Computed values

Compound; Space group; Case; measured; Method; Remark; Bulk modulus [GPa]
La3CuTiS7; P63; -; -; DFT (PBEsol); -; 66
Cu4Fr3Rb; Pmmm, #47; -; -; PET-MAD-S 1.6 (machine-learned potential); -; 12
Ta2AuNiCu2In2; P-4m2; -; -; DFT (PBEsol); -; 171
CdSe2Zn; P4/mmm, #123; -; -; PET-OMAD-S (machine-learned potential); -; 69
Sn3Ti4V; I4/mmm, #139; -; -; r2SCAN meta-GGA; -; 109
Cu2MoSe4; I-42m, #121; -; -; DFT-LDA; -; 34
CdN2Zr; P3m1, #156; -; -; r2SCAN meta-GGA; -; 175
Nb4AlC2; R-3m; -; -; DFT (PBEsol); -; 198
S7Si2Y2; C2/m, #12; -; -; r2SCAN meta-GGA; -; 59
Al7CaSr2; P-4m2, #115; -; -; r2SCAN meta-GGA; -; 48
ST12 carbon; -; -; C (diamond, Fd-3m): bulk modulus 442 GPa (isothermal); DFT (PBEsol); -; 418
SrPbF6 (strontium hexafluoroplumbate); R-3, #148; -; -; DFT (PBEsol); -; 45
SrMg2Ir4Si4; I-42m; -; -; PET-MAD-S 1.6 (machine-learned potential); -; 140
C4HfSiTa2; P3m1, #156; -; -; PET-OMAD-S (machine-learned potential); -; 191
WRuIr2O8; Cmm2; -; -; PET-MAD-S 1.6 (machine-learned potential); -; 239
CuO4Zn3; P-43m, #215; -; -; SevenNet-0 (machine-learned potential); -; 135
Pt2SnZr; P42/mmc, #131; -; -; DFT (PBEsol); -; 136
La3N6Ni2; I4/mmm, #139; -; -; PET-OMat-S (machine-learned potential); -; 153
AsBi4GaIn4; R3m, #160; -; -; PET-OMat-S (machine-learned potential); -; 32
MnRhZr4; I422, #97; -; -; PET-OMat-S (machine-learned potential); -; 113
AsCs5LiSb; R3m, #160; -; -; PET-OMat-S (machine-learned potential); -; 11
AuSb3Sn2; Cc, #9; -; -; PET-OMat-S (machine-learned potential); -; 40
AuCd4; I4/m, #87; at the lattice parameters of AuAg4; -; SevenNet-l3i5 (machine-learned potential); -; 137
FeB-type hafnium monosilicide; -; -; -; PET-OMat-S (machine-learned potential); -; 149
RbKZnTe; F-43m; on the lattice of RbKHgTe; -; optB88-vdW; -; 16
Cu4HfGeO8; C2/m; -; -; SevenNet-l3i5 (machine-learned potential); -; 125
FeHO3Sr2; Immm, #71; -; -; DFT (PBEsol); doubtful; 116
CSi4; Imm2, #44; -; -; r2SCAN meta-GGA; -; 117
Au5In; P4/mmm; -; -; PET-OMat-S (machine-learned potential); -; 108
CaFeGe2Ir; C2, #5; -; -; PET-OMat-S (machine-learned potential); -; 102
Be2HgSeTe3Zn; Pmm2, #25; -; -; r2SCAN meta-GGA; -; 55
AgAu2Sn4; R-3m, #166; -; -; DFT (PBEsol); -; 80